DFT results

Calculations on the second transition state in the aqueous cleavage of the Si-C bond of SiF3-CH3 (a cluster model of a low-k organosilicate) by OH⁻ (2 further explicit waters, etchant at 1 mol/L, associative path; at this point: Si-O forms, Si-C breaks and H transfer) with ωB97M-V/SMD//B3LYP-D4 yield a Wiberg bond order between the central Si and the leaving C of 0.36, a central Si atomic charge (IAO) of 1.94 e, a partial charge on the leaving carbon from intrinsic atomic orbital analysis of -0.92 e and a Si-O Wiberg bond order (forming bond) of 0.40.
With ωB97M-V/SMD//B3LYP-D4, we obtain for the first transition state in the aqueous cleavage of the Si-C bond of Si(OH)3-CH2SiH3 (a cluster model of SiC or SiCO) by acid hydrolysis with H3O⁺ (1 further explicit water, etchant at 1 mol/L, dissociative path; at this point: H transfer) a Wiberg bond order between the central Si and the leaving C of 0.56, a central Si atomic charge (IAO) of 1.92 e and a partial charge on the leaving carbon from intrinsic atomic orbital analysis of -1.15 e.